DFT results

With r2SCAN+rVV10, we obtain for the reaction [C4H9O3P]H* + MoO2Cl2 → [C4H9O3P]MoO2Cl* + HCl at a full inhibitor layer of butylphosphonic acid (bound by BuPO3H2 + OH* → PC4H10O3* + H2O; 3.4 per nm²) on amorphous SiO2 with 4.1 OH per nm² (1.45 nm² cell) (remark: one patch of a glass that a learned potential made; the slab has a lower form) a Bader charge of the reacting H atom at the transition state of 0.52 e, a Bader charge of the reacting O atom at the transition state of -1.49 e, a Bader charge of the reacting Mo atom at the transition state of 2.62 e and a Bader charge of the reacting Cl atom at the transition state of -0.55 e.
Calculations on the reaction O-H* + HfCl4 → O-HfCl3* + HCl (first ligand exchange) on hydroxylated α-Al2O3(0001), with 5.1 terminal OH and 5.1 bridging OH per nm² (1.37 nm² cell) with r2SCAN+rVV10 (remark: charges from the smooth valence density) yield a Bader charge of the reacting H atom at the transition state of 0.46 e, a Bader charge of the reacting Hf atom at the transition state of 2.55 e and a Bader charge of the reacting Cl atom at the transition state of -0.54 e.
With r2SCAN+rVV10, we obtain for the reaction [C4H8O]H* + HfCl4 → [C4H8O]HfCl3* + HCl at a full inhibitor layer of butanal (bound by butanal + H* → C4H9O*; 3.0 per nm²), less one molecule per cell, on hydroxylated ZrO2(-111) in the monoclinic phase, with 4.5 bridging OH/nm² (1.33 nm² cell) (remark: an unconfirmed saddle) a Bader charge of the reacting H atom at the transition state of 0.34 e, a Bader charge of the reacting O atom at the transition state of -1.22 e, a Bader charge of the reacting Hf atom at the transition state of 2.57 e and a Bader charge of the reacting Cl atom at the transition state of -0.35 e.
With r2SCAN+rVV10, we obtain for the reaction O-H* + Ru(EtCp)2 → O-Ru(EtCp)* + EtCpH (Ru(EtCp)2 = bis(ethylcyclopentadienyl)ruthenium) at a full inhibitor layer of pyridine (bound by pyridine + H* → C5H6N*; 1.4 per nm²), less one molecule per cell, on non-crystalline TiO2 with 4.1 surface OH groups per square nanometer (1.46 nm² cell) (remark: one patch of a glass that a learned potential made) a Bader charge of the reacting H atom at the transition state of 0.41 e, a Bader charge of the reacting Ru atom at the transition state of 0.86 e and a Bader charge of the reacting C atom at the transition state of -0.18 e.
Calculations on the reaction N-H* + HfCl4 → N-HfCl3* + HCl at a full inhibitor layer of acetic acid (bound by AcOH + NH2* → C2H3O2* + NH3; 4.3 per nm²) on a-Si3N4 with 4.3 NH2/nm² and 4.3 NH/nm² (1.16 nm² cell) with r2SCAN+rVV10 (remark: one patch of a glass that a learned potential made; the slab has a lower form) yield a Bader charge of the reacting H atom at the transition state of 0.43 e, a Bader charge of the reacting Hf atom at the transition state of 2.51 e and a Bader charge of the reacting Cl atom at the transition state of -0.56 e.
Calculations on the reaction C4H10O3P* + H2O → BuPO3H2 + OH* at a full inhibitor layer of butylphosphonic acid (bound by BuPO3H2 + OH* → PC4H10O3* + H2O; 3.3 per nm²) on non-crystalline HfO2 with 6.7 surface OH groups per square nanometer (1.19 nm² cell) with r2SCAN+rVV10 (remark: one patch of a glass that a learned potential made; the saddle may be that of another motion) yield a Bader charge of the reacting H atom at the transition state of 0.64 e.
Calculations on the reaction [C6H5N]H* + Hf(NEtMe)4 → [C6H5N]Hf(NEtMe)3* + HNEtMe (Hf(NEtMe)4 = tetrakis(ethylmethylamido)hafnium) at a full inhibitor layer of aniline (bound by aniline → C6H6N* + ½ H2; 1.9 per nm²) on clean (0001) facet of Ru (1.57 nm² cell) with r2SCAN+rVV10 yield a Bader charge of the reacting H atom at the transition state of 0.45 e and a Bader charge of the reacting Hf atom at the transition state of 2.44 e.
With r2SCAN+rVV10, we obtain for the reaction O-H* + HfCp(OMe)3 → O-Hf(C5H5)(OMe)2* + MeOH (HfCp(OMe)3 = (cyclopentadienyl)trimethoxohafnium) on amorphous Ta2O5 with 4.7 OH per nm² (1.27 nm² cell) (remark: one patch of a glass that a learned potential made; the slab has a lower form) a Bader charge of the reacting H atom at the transition state of 0.64 e and a Bader charge of the reacting Hf atom at the transition state of 2.54 e.